DFT results

According to DFT-r2SCAN, MnNiRhGe (space group I-4m2) has a mean interband ε″ (800–2500 nm) of 20.
According to r²SCAN+rVV10, PaZrSe4 (space group C2/m) has a heat of formation of -1.53 eV atom⁻¹.
According to DFT-r2SCAN, Sc4Ni2PdIn (space group R-3m) has a per-atom electron population of the occupied Sc(3d) states of 1.8, an occupied Sc 3d band centre relative to E_F of -2.03 eV, a per-atom electron population of the occupied Ni(3d) states of 8.9, an occupied Ni 3d band centre relative to E_F of -1.76 eV, a per-atom electron population of the occupied Pd(4d) states of 9.3 and an occupied Pd 4d band centre relative to E_F of -3.92 eV.
At the r²SCAN+rVV10 level, C8H7Cl2NO (space group P21/c) shows an average Bader charge of C of 0.26 e, an average Bader charge of H of 0.14 e, an average Bader charge of O of -1.26 e, an average Bader charge of N of -1.34 e and an average Bader charge of Cl of -0.24 e.